Relaxed structures from a DFT study of As on Ge's site next to In on Ge's site in Ge (Fd-3m)

They can include metastable forms and reference structures, such as a clean host or a free molecule. Learned potentials proposed many of the starting structures, and made any amorphous part.

A periodic cell (AsGe254In), relaxed in HSE06:
256
Lattice="-11.372 11.372 11.372 11.372 -11.372 11.372 11.372 11.372 -11.372" pbc="T T T"
Ge 11.371 11.371 -8.528
Ge 7.105 7.114 -7.102
Ge 12.772 7.126 -7.089
Ge 9.947 9.955 -7.102
Ge 7.102 12.796 -7.104
Ge 8.5 5.688 -5.655
Ge 5.681 8.533 -5.683
Ge 11.373 8.549 -5.666
Ge 8.527 11.377 -5.683
Ge 5.683 14.219 -5.681
Ge 12.795 4.266 -4.265
Ge 4.262 7.108 -4.262
Ge 9.947 7.113 -4.26
Ge 15.631 7.102 -4.271
Ge 7.105 9.953 -4.262
Ge 4.257 12.794 -4.256
Ge 7.089 4.267 -4.244
Ge 2.844 2.843 -2.844
Ge 8.529 2.845 -2.842
Ge 14.216 2.842 -2.844
Ge 5.673 5.687 -2.829
Ge 11.371 5.687 -2.844
Ge 17.055 5.685 -2.846
Ge 2.841 8.529 -2.841
Ge 8.527 8.532 -2.839
Ge 14.213 8.527 -2.846
Ge 5.686 11.376 -2.839
Ge 2.847 14.241 -2.837
Ge 1.424 1.421 -1.422
Ge 7.11 1.424 -1.421
Ge 12.795 1.421 -1.422
Ge 18.482 1.422 -1.419
Ge 4.257 4.263 -1.414
Ge 9.95 4.267 -1.422
Ge 15.636 4.264 -1.423
Ge 1.421 7.105 -1.422
Ge 7.102 7.111 -1.419
Ge 12.792 7.108 -1.423
Ge 4.257 9.959 -1.421
Ge 9.95 9.953 -1.419
Ge 7.106 12.798 -1.417
Ge 4.302 15.663 -1.445
Ge 1.447 18.518 -1.445
Ge 2.905 17.121 -0.082
Ge 2.844 -0.001 -0.001
Ge 8.538 0.009 0
Ge 14.216 -0.001 0
Ge 19.901 0.001 0.002
Ge 0.003 2.841 0.004
Ge 5.685 2.842 0.001
Ge 11.375 2.847 -0.002
Ge 17.057 2.844 -0.001
Ge 2.84 5.685 0.005
Ge 8.527 5.688 0
Ge 14.214 5.686 -0.002
Ge 0 8.523 0
Ge 5.683 8.534 0.003
Ge 11.372 8.529 -0.001
Ge 2.847 11.378 0.026
Ge 8.529 11.372 0.001
Ge 5.683 14.218 0.003
Ge 0.003 19.898 0.003
Ge 1.423 -1.422 1.423
Ge 7.121 -1.407 1.42
Ge 12.793 -1.421 1.421
Ge 18.461 -1.401 1.424
Ge -1.422 1.421 1.424
Ge 4.264 1.42 1.421
Ge 9.956 1.428 1.42
Ge 15.629 1.429 1.42
Ge 1.423 4.263 1.423
Ge 7.107 4.265 1.421
Ge 12.795 4.266 1.42
Ge -1.422 7.105 1.422
Ge 4.265 7.107 1.423
Ge 9.958 7.101 1.42
Ge 15.632 7.104 1.422
Ge 1.423 9.941 1.423
Ge 7.127 9.933 1.424
Ge 4.302 12.77 1.448
Ge -1.446 18.518 1.448
In 1.451 15.667 1.451
Ge 14.214 -2.841 2.844
Ge 19.872 -2.812 2.845
Ge 5.683 -0.003 2.841
Ge 11.371 0 2.841
Ge 17.045 0.014 2.844
Ge -2.845 2.843 2.844
Ge 2.842 2.841 2.842
Ge 8.528 2.843 2.841
Ge 14.212 2.848 2.842
Ge 0.004 5.685 2.841
Ge 5.687 5.685 2.844
Ge 11.376 5.684 2.842
Ge -2.841 8.529 2.842
Ge 2.848 8.526 2.849
Ge 8.542 8.516 2.844
Ge 5.716 11.343 2.845
Ge 0.025 11.378 2.847
Ge -2.838 14.241 2.847
Ge 8.527 14.214 2.844
Ge 5.674 17.054 2.839
Ge 2.838 19.89 2.838
Ge 2.905 14.133 2.906
Ge -0.083 17.121 2.906
Ge 4.259 -1.428 4.259
Ge 9.949 -1.425 4.26
Ge 15.634 -1.419 4.265
Ge 1.42 1.42 4.265
Ge 7.103 1.421 4.26
Ge 12.793 1.421 4.262
Ge -1.415 4.263 4.258
Ge 4.26 4.265 4.261
Ge 9.95 4.265 4.262
Ge 15.637 4.266 4.264
Ge -4.262 7.108 4.263
Ge 1.422 7.107 4.265
Ge 7.11 7.106 4.265
Ge 12.794 7.109 4.264
Ge 4.27 9.948 4.27
Ge 9.952 9.946 4.268
Ge -1.422 9.959 4.258
Ge -4.257 12.794 4.258
Ge 1.447 12.77 4.302
Ge 7.111 12.791 4.27
Ge 4.282 15.615 4.283
Ge -1.446 15.663 4.302
Ge 14.214 -5.685 5.687
Ge 11.369 -2.85 5.679
Ge 5.681 -2.847 5.682
Ge 2.841 -0.003 5.684
Ge 8.522 -0.006 5.677
Ge 14.213 0.002 5.686
Ge 0 2.842 5.686
Ge 5.678 2.841 5.679
Ge 11.372 2.843 5.68
Ge -2.83 5.687 5.673
Ge 2.843 5.685 5.687
Ge 8.531 5.685 5.686
Ge 14.221 5.692 5.683
Ge -5.683 8.533 5.682
Ge 0.003 8.534 5.683
Ge 5.689 8.525 5.689
Ge 11.375 8.527 5.691
Ge 2.845 11.343 5.717
Ge -2.839 11.376 5.687
Ge 8.533 11.37 5.689
Ge -5.682 14.219 5.683
Ge 0.003 14.218 5.683
Ge 5.706 14.216 5.706
Ge 2.838 17.054 5.675
Ge 7.121 -7.109 7.121
Ge 12.793 -7.108 7.107
Ge 9.949 -4.269 7.104
Ge 1.419 -1.408 7.121
Ge 7.103 -1.426 7.103
Ge 12.796 -1.434 7.095
Ge -1.422 1.424 7.11
Ge 4.259 1.421 7.104
Ge 9.945 1.417 7.092
Ge -4.245 4.267 7.09
Ge 1.42 4.265 7.107
Ge 7.094 4.268 7.094
Ge 12.795 4.266 7.098
Ge -7.102 7.114 7.105
Ge -1.42 7.111 7.103
Ge 4.265 7.106 7.11
Ge 9.95 7.101 7.116
Ge 1.423 9.933 7.128
Ge 7.11 9.949 7.11
Ge -4.262 9.953 7.106
Ge -7.104 12.796 7.103
Ge -1.417 12.798 7.107
Ge 4.269 12.791 7.112
Ge 8.538 -8.529 8.538
Ge 11.371 -5.688 8.529
Ge 8.522 -2.852 8.523
Ge 0 0.009 8.538
Ge 5.677 -0.006 8.523
Ge 11.353 -0.028 8.501
Ge -2.842 2.845 8.529
Ge 2.841 2.843 8.529
Ge 8.5 2.825 8.501
Ge -5.656 5.688 8.5
Ge -0.001 5.688 8.528
Ge 5.685 5.685 8.531
Ge 11.397 5.691 8.535
Ge -2.839 8.532 8.527
Ge 2.844 8.516 8.543
Ge 8.533 8.53 8.533
Ge -5.683 11.377 8.527
Ge 0.001 11.372 8.53
Ge 5.689 11.37 8.534
Ge 7.103 -4.269 9.95
Ge 4.259 -1.425 9.95
Ge 9.946 -1.437 9.946
Ge 7.091 1.417 9.946
Ge 12.794 1.377 9.906
Ge 4.261 4.265 9.95
Ge 9.906 4.266 9.906
Ge -4.261 7.113 9.947
Ge -7.103 9.955 9.947
Ge 9.956 -7.109 9.957
Ge 1.42 1.428 9.957
Ge -1.423 4.267 9.95
Ge 1.42 7.101 9.958
Ge 7.115 7.101 9.951
Ge 4.268 9.946 9.953
Ge 9.955 9.95 9.955
Ge -1.42 9.953 9.951
As 11.3 2.772 11.3
Ge 8.528 -5.688 11.372
Ge 5.678 -2.85 11.369
Ge 2.841 0 11.372
Ge 8.501 -0.028 11.354
Ge -0.002 2.847 11.376
Ge 5.68 2.843 11.372
Ge -2.845 5.687 11.371
Ge 2.842 5.684 11.377
Ge 8.534 5.69 11.398
Ge -5.666 8.549 11.373
Ge -0.001 8.529 11.373
Ge 5.69 8.527 11.376
Ge 7.107 -7.108 12.794
Ge 1.42 -1.421 12.794
Ge 7.094 -1.435 12.797
Ge -1.423 1.422 12.796
Ge 4.261 1.421 12.794
Ge 9.906 1.377 12.794
Ge -4.265 4.266 12.795
Ge 1.42 4.266 12.795
Ge 7.097 4.266 12.795
Ge -7.09 7.126 12.772
Ge -1.423 7.108 12.793
Ge 4.264 7.109 12.795
Ge 5.687 -5.685 14.214
Ge 2.843 -2.841 14.214
Ge -0.001 -0.001 14.216
Ge 5.685 0.002 14.214
Ge 2.842 2.848 14.213
Ge -0.003 5.686 14.214
Ge 5.683 5.692 14.221
Ge -2.847 8.527 14.214
Ge 4.265 -1.419 15.635
Ge 1.42 1.429 15.63
Ge -1.423 4.264 15.637
Ge 4.264 4.266 15.637
Ge -4.272 7.102 15.631
Ge 1.422 7.104 15.633
Ge 2.844 0.014 17.045
Ge -0.001 2.844 17.058
Ge -2.847 5.685 17.056
Ge 1.423 -1.401 18.461
Ge -1.42 1.422 18.482
Ge 2.845 -2.812 19.872
Ge 0.001 0.001 19.901

A periodic cell (AsGe254In), relaxed in r2SCAN:
256
Lattice="-11.352 11.352 11.352 11.352 -11.352 11.352 11.352 11.352 -11.352" pbc="T T T"
Ge 9.931 12.77 -9.93
Ge 11.35 11.35 -8.512
Ge 8.511 14.189 -8.512
Ge 7.091 7.1 -7.089
Ge 12.748 7.113 -7.076
Ge 9.929 9.937 -7.09
Ge 5.67 8.517 -5.673
Ge 11.352 8.534 -5.655
Ge 8.511 11.356 -5.673
Ge 5.672 14.193 -5.672
Ge 8.483 5.677 -5.644
Ge 12.771 4.258 -4.257
Ge 4.254 7.095 -4.254
Ge 9.928 7.1 -4.253
Ge 15.602 7.089 -4.264
Ge 7.092 9.935 -4.254
Ge 7.075 4.259 -4.236
Ge 4.25 12.77 -4.249
Ge 2.838 2.837 -2.839
Ge 8.513 2.839 -2.837
Ge 14.19 2.837 -2.839
Ge 5.661 5.676 -2.824
Ge 11.35 5.677 -2.839
Ge 17.024 5.674 -2.841
Ge 2.835 8.513 -2.836
Ge 8.511 8.516 -2.833
Ge 14.187 8.511 -2.841
Ge 5.675 11.355 -2.834
Ge 2.842 14.215 -2.833
Ge 1.42 1.418 -1.419
Ge 7.096 1.421 -1.419
Ge 12.772 1.418 -1.42
Ge 18.448 1.419 -1.416
Ge 4.248 4.255 -1.411
Ge 9.931 4.259 -1.42
Ge 15.608 4.256 -1.42
Ge 1.418 7.092 -1.419
Ge 7.089 7.098 -1.417
Ge 12.769 7.095 -1.42
Ge 4.249 9.94 -1.419
Ge 9.932 9.935 -1.416
Ge 7.093 12.775 -1.414
Ge 4.293 15.635 -1.443
Ge 1.444 18.484 -1.443
Ge 2.9 17.091 -0.082
Ge 8.522 0.009 0
Ge 14.19 -0.001 0
Ge 19.865 0.001 0.002
Ge 0.002 2.836 0.004
Ge 5.674 2.837 0.001
Ge 11.354 2.841 -0.002
Ge 17.026 2.839 0
Ge 2.834 5.675 0.005
Ge 8.511 5.677 0
Ge 14.188 5.675 -0.002
Ge -0.002 8.508 0
Ge 5.672 8.518 0.004
Ge 11.351 8.513 0
Ge 2.841 11.357 0.025
Ge 8.513 11.351 0.002
Ge 5.672 14.193 0.003
Ge 0.002 19.863 0.003
Ge 1.419 -1.42 1.421
Ge 7.108 -1.405 1.417
Ge 12.77 -1.42 1.418
Ge 18.427 -1.399 1.422
Ge 4.256 1.417 1.419
Ge 9.938 1.425 1.418
Ge 15.6 1.426 1.418
Ge 1.419 4.255 1.421
Ge 7.093 4.257 1.418
Ge 12.771 4.258 1.418
Ge 18.445 4.256 1.419
Ge -1.421 7.092 1.419
Ge 4.256 7.094 1.42
Ge 9.939 7.088 1.418
Ge 15.603 7.091 1.42
Ge 1.419 9.923 1.421
Ge 7.114 9.914 1.422
Ge 12.768 9.932 1.419
Ge 4.294 12.746 1.445
Ge 9.93 12.77 1.422
Ge -1.445 18.485 1.445
In 1.45 15.641 1.453
Ge 14.188 -2.837 2.839
Ge 19.835 -2.807 2.84
Ge 5.672 -0.004 2.837
Ge 11.35 -0.001 2.836
Ge 17.013 0.013 2.839
Ge 2.836 2.835 2.837
Ge 8.512 2.837 2.836
Ge 14.186 2.842 2.837
Ge 0.003 5.675 2.836
Ge 5.676 5.675 2.838
Ge 11.355 5.673 2.837
Ge -2.838 8.513 2.837
Ge 2.842 8.511 2.844
Ge 8.526 8.5 2.839
Ge 5.706 11.322 2.84
Ge 0.024 11.357 2.843
Ge 11.35 11.35 2.84
Ge -2.834 14.215 2.843
Ge 8.511 14.189 2.84
Ge 5.663 17.023 2.833
Ge 2.832 19.854 2.833
Ge 2.901 14.106 2.902
Ge -0.085 17.092 2.902
Ge 4.25 -1.426 4.252
Ge 9.931 -1.423 4.252
Ge 15.606 -1.417 4.258
Ge 1.417 1.417 4.257
Ge 7.09 1.418 4.252
Ge 12.77 1.418 4.254
Ge 18.441 1.42 4.261
Ge -1.413 4.255 4.25
Ge 4.251 4.257 4.253
Ge 9.931 4.257 4.254
Ge 15.608 4.258 4.257
Ge -4.256 7.095 4.255
Ge 1.418 7.094 4.258
Ge 7.096 7.093 4.258
Ge 12.77 7.095 4.257
Ge -1.421 9.94 4.251
Ge 4.261 9.93 4.263
Ge 9.933 9.928 4.261
Ge 1.444 12.746 4.295
Ge -4.251 12.77 4.251
Ge 7.097 12.768 4.262
Ge -1.445 15.635 4.295
Ge 4.274 15.587 4.276
Ge 14.188 -5.676 5.677
Ge 5.67 -2.843 5.672
Ge 11.348 -2.846 5.668
Ge 2.835 -0.004 5.674
Ge 8.506 -0.007 5.667
Ge 14.187 0.002 5.675
Ge -0.001 2.837 5.676
Ge 5.667 2.835 5.668
Ge 11.35 2.838 5.67
Ge -2.826 5.677 5.663
Ge 2.837 5.675 5.677
Ge 8.515 5.674 5.675
Ge 14.194 5.682 5.674
Ge 0.002 8.518 5.674
Ge 5.678 8.51 5.679
Ge 11.354 8.511 5.68
Ge 2.838 11.322 5.707
Ge 8.517 11.35 5.679
Ge -2.836 11.355 5.677
Ge -5.673 14.193 5.674
Ge 0.002 14.193 5.673
Ge 5.695 14.191 5.697
Ge 2.832 17.023 5.665
Ge 7.108 -7.097 7.109
Ge 12.77 -7.096 7.095
Ge 9.931 -4.262 7.091
Ge 1.416 -1.405 7.109
Ge 7.089 -1.424 7.091
Ge 12.773 -1.433 7.081
Ge -1.42 1.421 7.098
Ge 4.251 1.418 7.091
Ge 9.927 1.414 7.08
Ge -4.238 4.259 7.077
Ge 1.417 4.257 7.095
Ge 7.08 4.26 7.081
Ge 12.771 4.258 7.086
Ge -7.09 7.1 7.093
Ge -1.419 7.098 7.09
Ge 4.256 7.093 7.098
Ge 9.931 7.089 7.103
Ge -4.256 9.935 7.094
Ge 1.42 9.914 7.116
Ge 7.096 9.931 7.098
Ge -1.416 12.775 7.094
Ge 4.26 12.768 7.099
Ge 8.522 -8.514 8.524
Ge 11.35 -5.678 8.514
Ge 8.506 -2.847 8.508
Ge -0.001 0.009 8.524
Ge 5.666 -0.007 8.508
Ge 11.333 -0.029 8.485
Ge -2.838 2.839 8.514
Ge 2.835 2.837 8.514
Ge 8.484 2.82 8.485
Ge -5.646 5.678 8.485
Ge -0.002 5.677 8.513
Ge 5.674 5.674 8.516
Ge 11.376 5.681 8.519
Ge -2.835 8.517 8.512
Ge 2.837 8.5 8.528
Ge 8.516 8.515 8.518
Ge 5.677 11.35 8.519
Ge -5.675 11.356 8.512
Ge 0 11.352 8.515
Ge 9.938 -7.097 9.94
Ge 7.09 -4.262 9.932
Ge 4.251 -1.423 9.932
Ge 9.927 -1.435 9.929
Ge 1.416 1.425 9.94
Ge 7.078 1.414 9.929
Ge 12.773 1.372 9.887
Ge -1.421 4.259 9.933
Ge 4.253 4.257 9.932
Ge 9.885 4.26 9.887
Ge -4.254 7.1 9.93
Ge 1.416 7.087 9.941
Ge 7.101 7.088 9.933
Ge -7.091 9.937 9.93
Ge -1.418 9.935 9.933
Ge 4.259 9.928 9.935
Ge 9.936 9.932 9.938
Ge 5.666 -2.846 11.35
Ge 8.484 -0.029 11.334
As 11.28 2.767 11.281
Ge 8.512 -5.678 11.352
Ge 2.834 -0.001 11.352
Ge -0.003 2.841 11.356
Ge 5.669 2.838 11.352
Ge -2.841 5.677 11.351
Ge 2.836 5.673 11.357
Ge 8.518 5.68 11.377
Ge -5.657 8.534 11.353
Ge -0.002 8.513 11.353
Ge 5.679 8.511 11.356
Ge -8.514 11.35 11.351
Ge -7.078 7.113 12.749
Ge 7.079 -1.433 12.774
Ge 4.253 1.418 12.771
Ge 9.885 1.373 12.774
Ge -4.259 4.258 12.773
Ge 1.416 4.258 12.773
Ge 7.084 4.258 12.773
Ge -1.422 7.095 12.771
Ge 4.255 7.096 12.772
Ge 5.676 -5.676 14.189
Ge 2.837 -2.837 14.189
Ge 5.674 0.002 14.189
Ge 2.836 2.842 14.188
Ge -0.004 5.675 14.189
Ge 5.672 5.682 14.196
Ge -2.843 8.511 14.189
Ge 4.256 -1.417 15.607
Ge 1.416 1.426 15.602
Ge -1.422 4.256 15.609
Ge 4.255 4.258 15.61
Ge -4.265 7.089 15.604
Ge 1.418 7.09 15.605
Ge 5.678 -2.835 17.024
Ge 2.837 0.013 17.015
Ge -0.002 2.839 17.028
Ge -2.843 5.674 17.026
Ge 1.42 -1.399 18.429
Ge 4.259 1.421 18.442
Ge -1.418 1.419 18.45
Ge 2.839 -2.807 19.837
Ge 0 0.001 19.866
